Calculated properties

With transition-state theory on ωB97M-V//r2SCAN+rVV10, we obtain for the reaction C8H18O3P* + H2O → OctPO3H2 + OH* at a full inhibitor layer of octylphosphonic acid (bound by OctPO3H2 + OH* → PC8H17O3* + H* + H2O; 5.0 per nm²) on amorphous HfO₂ film surface with an areal OH density of 6.7/nm² (1.19 nm² surface unit cell, gas-phase pressure of 10 Pa) (remark: r2SCAN+rVV10 missed its lab check on layers' densities and losses; one patch of a glass that a learned potential made; other bonds change too; with estimated vibrations) a Arrhenius activation energy of desorption of the gaseous product (250 °C) of 1.29 eV and a log10 of the rate constant of desorption of the gaseous product in s⁻¹ (250 °C) of 9.9.
Calculations on the reaction [C6H6N]* + SiH(NMe2)3 → NMe2* + [C6H6N]SiH(NMe2)2 (SiH(NMe2)3 = tris(dimethylamino)silane) at a full inhibitor layer of aniline (bound by aniline → C6H6N* + ½ H2; 5.4 per nm²) on bare Cu(111) (1.48 nm² cell, gas at 10 Pa) with transition-state theory on rev-vdW-DF2//r2SCAN+rVV10 (remark: not checked against measurements; a surface atom is drawn up, over an unknown barrier; with estimated vibrations) yield a Arrhenius activation energy of desorption of the gaseous product (250 °C) of 0.63 eV and a log10 of the rate constant of desorption of the gaseous product in s⁻¹ (250 °C) of 12.3.
With transition-state theory on optB88-vdW//r2SCAN+rVV10, we obtain for the reaction O-H* + NiCp2 → O-Ni(C5H5)* + CpH (NiCp2 = bis(cyclopentadienyl)nickel) on amorphous SiO₂ film surface with an areal OH density of 4.1/nm² (1.45 nm² surface unit cell, gas-phase pressure of 10 Pa) (remark: not checked against measurements; its electronic state is in doubt; one patch of a glass that a learned potential made; the reference surface relaxed to a lower form; the slab has a lower form) a Arrhenius activation energy of desorption of the gaseous product (250 °C) of 0.77 eV and a log10 of the rate constant of desorption of the gaseous product in s⁻¹ (250 °C) of 9.3.
With transition-state theory on r2SCAN+rVV10, we obtain for the reaction O-H* + Hf(OiPr)4 → O-Hf(OiPr)3* + iPrOH (Hf(OiPr)4 = tetraisopropoxohafnium) on TiN(111) with a full monolayer of O at the next-layer N lattice sites and 1/3 ML H bonded to O (1.62 nm² surface unit cell, gas-phase pressure of 10 Pa) (remark: not checked against measurements) a Arrhenius activation energy of desorption of the gaseous product (250 °C) of 1.32 eV, a log10 of the prefactor of desorption of the gaseous product in s⁻¹ (250 °C) of 19.1 and a log10 of the rate constant of desorption of the gaseous product in s⁻¹ (250 °C) of 6.4.
Calculations on the reaction Ru(chd)(CO)2* + H2 → Ru(chd)(CO)2(H2) (which leaves the surface) on Ru(chd)(CO)₂*-decorated amorphous Al₂O₃ (7.2 OH per nm²), made by Ru(chd)(CO)₃ → Ru(chd)(CO)₂* + CO (1.11 nm² surface unit cell, gas-phase pressure of 10 Pa) with transition-state theory on HSE06-D3(BJ)//r2SCAN+rVV10 (remark: not checked against measurements; one patch of a glass that a learned potential made; the slab has a lower form) yield a Arrhenius activation energy of desorption of the gaseous product (250 °C) of 0.79 eV and a log10 of the rate constant of desorption of the gaseous product in s⁻¹ (250 °C) of 9.7.
Calculations on the reaction Ru(PhEt)(Et-chd) → Ru(PhEt)* + Et-chd (Ru(PhEt)(Et-chd) = (1-ethyl-1,4-cyclohexadiene)(ethylbenzene)ruthenium) on 2×1-reconstructed Si(100) with both atoms of each dimer terminated by one Cl apiece (1.18 nm² surface unit cell, gas-phase pressure of 10 Pa) with transition-state theory on rev-vdW-DF2//r2SCAN+rVV10 (remark: not checked against measurements) yield a Arrhenius activation energy of desorption of the gaseous product (250 °C) of 0.40 eV and a log10 of the rate constant of desorption of the gaseous product in s⁻¹ (250 °C) of 12.7.
Calculations on the reaction C5H7N2* + H2 → IMe + H* at a full inhibitor layer of 1,3-dimethylimidazol-2-ylidene (bound by IMe → C5H7N2* + ½ H2; 3.8 per nm²) on bare Ru(0001) (1.57 nm² cell, gas at 10 Pa) with transition-state theory on rev-vdW-DF2//r2SCAN+rVV10 (remark: r2SCAN+rVV10 missed its lab check on layers' densities and losses) yield a Arrhenius activation energy of desorption of the gaseous product (250 °C) of 1.44 eV and a log10 of the rate constant of desorption of the gaseous product in s⁻¹ (250 °C) of 5.6.
With transition-state theory on rev-vdW-DF2//r2SCAN+rVV10, we obtain for the reaction O-H* + Ru(EtCp)2 → O-Ru(EtCp)* + EtCpH (Ru(EtCp)2 = bis(ethylcyclopentadienyl)ruthenium) at a full inhibitor layer of pyridine (bound by pyridine → C5H4N* + H*; 2.0 per nm²) on a-MoO₃ with 4.1 OH/nm² (Mo native oxide model) (1.46 nm² surface unit cell, gas-phase pressure of 10 Pa) (remark: not checked against measurements; a structure isn't fully relaxed; its electronic state is in doubt; one patch of a glass that a learned potential made; with estimated vibrations) a Arrhenius activation energy of desorption of the gaseous product (250 °C) of 0.96 eV and a log10 of the rate constant of desorption of the gaseous product in s⁻¹ (250 °C) of 9.4.
Calculations on the reaction CCTBA → Co2(CO)5(C6H10)* + CO (CCTBA = dicobalt hexacarbonyl tert-butylacetylene) on a-Si₃N₄ slab terminated by NH₂ (4.3 nm⁻²) and NH (4.3 nm⁻²) (1.16 nm² surface unit cell, gas-phase pressure of 10 Pa) with transition-state theory on rev-vdW-DF2//r2SCAN+rVV10 (remark: not checked against measurements; a lower, reacted state exists; its edge-sharing tetrahedra may be unusually reactive; one patch of a glass that a learned potential made; the reference surface relaxed to a lower form; the slab has a lower form) yield a Arrhenius activation energy of desorption of the gaseous product (250 °C) of 0.13 eV and a log10 of the rate constant of desorption of the gaseous product in s⁻¹ (250 °C) of 12.8.